In<sub>2</sub>GaSe<sub>2</sub>S [Cm] was studied in MACE-MPA-0+D3(BJ) (machine-learned potential), where its bulk modulus equals 30 GPa.
TaTi<sub>3</sub> [Fm-3m] was studied in DFT (r2SCAN), where its computed band gap equals 0.0 eV. Experimentally, TaTi3 (phase not stated) has a band gap of 0 eV (a metal, no gap).
Within DFT-PBE, Fe<sub>4</sub>Ni [I4/m] is found to have an E<sub>form</sub> of 0.0 eV atom⁻¹.
CaCd<sub>3</sub>C<sub>4</sub>O<sub>12</sub> [P-1] was studied in HSE06@PBE, where its computed band gap equals 5.0 eV.
C substituting for N (next to 6 Sc) in LuSc2N3 [P-3m1] (16.7% C) was studied in DFT-PBEsol, where its unit-cell edge length a equals 3.225 angstrom, its c equals 7.993 angstrom, its ⟨d⟩ from the doped site to its 6 NNs equals 2.331 angstrom and its volumetric strain based on volume per atom equals 1.863 %.
Within DFT-PBEsol, a nanosheet of ordered MoS<sub>1.5</sub>Te<sub>0.25</sub>Se<sub>0.25</sub> (remark: doubtful) is found to have an IP of 5.8 eV.
Within DFT-PBEsol, the (11-20) surface of TaNbN [P3m1] (4.7 Å film) is found to have an average DOS within approximately ±0.2 eV of the Fermi level of 0.761 states/eV per atom.
Within DFT (r2SCAN), KMgNiO<sub>6</sub>I(11-20) [P312] (10.4 Å thin film) is found to have an IP of 6.0 eV.